Calculations on tetragonal Ba₂SrTlO (space group P4/mmm) with MS-PBEl yield a density of states within about 0.2 eV of the Fermi level of 0.738 states/eV per atom. Calculations on SrCd2Cl6 (space group C2/m) with PBEsol+D3(BJ) (remark: doubtful: it includes the strain energy of another functional's geometry) yield a formation energy of -1.6 eV per atom. Calculations on hexagonal Zr₆NiGe₂ (space group P-62m) with DFT (PBEsol) yield a volume of 19 Å³ per atom. With DFT (PBEsol), we obtain for tetragonal KLiCrO₄ (space group I-4) (+2% biaxial strain in the (001) plane) an electron effective mass of 4.24 electron masses. Calculations on rutile vanadium(IV) oxide with DFT (LDA) yield a density of states within about 0.2 eV of the Fermi level of 0.532 states/eV per atom, a spin polarisation near the Fermi level of 83.79 % and a largest spin moment on one atom of 1.118 μB. Calculations on monoclinic Mg₂Al₂MnS₆ (space group C2/m) with BEEF-vdW yield a largest spin moment on one atom of 4.339 μB. Calculations on rhombohedral MgCd₅ZnTe₇ (space group R3m) (-2% uniaxial strain along [11-20]) with DFT (r2SCAN) yield a hole mass (harmonic mean over directions) of 0.276 m_e, an energy relative to the unstrained cell of 1.933 meV/atom and a uniaxial stress, positive in tension of -0.861 GPa. Calculations on MgTaRu2 (space group P4/mmm) with SevenNet-0 (machine-learned potential) yield a bulk modulus of 112 GPa. Calculations on tetragonal MnPt₂Sb (space group I4/mmm) with DFT (PBEsol) yield a magnetic moment of 1.0 μB per atom. With r²SCAN+rVV10, we obtain for monoclinic CoPtBr₆ (space group C2/m) (spins alternating (001) planes) a volume of 28 Å³ per atom. With HSE03, we obtain for V4CuTe8 (space group F-43m) a computed band gap of 0.0 eV. With PET-OMat-S (machine-learned potential), we obtain for Fe2NiB (space group I-4) (+0.5% uniaxial strain along [001]) an energy relative to the unstrained cell of 0.216 meV/atom and a uniaxial stress, positive in tension of 1.433 GPa. With EV93, we obtain for bcc vanadium metal (+1.5% uniaxial strain along [111]) a density of states within about 0.2 eV of the Fermi level of 1.769 states/eV per atom and a mean Fermi velocity of 3.909 10⁵ m/s. With DFT (r2SCAN), we obtain for hexagonal ZnAu₂Ga (space group P6₃/mmc) (at 5 GPa) a computed band gap of 0.0 eV. With DFT (PBEsol), we obtain for rhombohedral Mg₃CrO₆ (space group R3) an elastic Debye temperature of 596.5 K. With DFT (PBEsol), we obtain for hexagonal ReIr₃ (space group P6₃/mmc) a shear modulus (Hill average) of 181.6 GPa, a Young's modulus (Hill average) of 473.0 GPa, an elastic constant C11 of 685.6 GPa, an elastic constant C12 of 240.1 GPa, an elastic constant C13 of 248.2 GPa and an elastic constant C33 of 743.7 GPa.